At the r2SCAN on r2SCAN+rVV10 geometries level, the 180° domain boundary on (11-20) in wurtzite Al0.667Lu0.333N (armchair inversion domain wall, one random 240-site supercell) (remark: not checked against measurements) shows a domain wall energy of 226 mJ/m² and an average activation energy per unit wall area for moving a flat domain wall by one step of 168 mJ/m².
According to HSE06 on r2SCAN+rVV10 geometries, the 180° ferroelectric domain wall parallel to (010) in the polar orthorhombic (Pca2_1) phase of ZrO2 (locally Pbca wall with reversed tetragonal pattern and polar layers in register, biaxial strain -1% across the polar axis) (remark: not checked against measurements) has a domain wall energy of -25.8 mJ/m².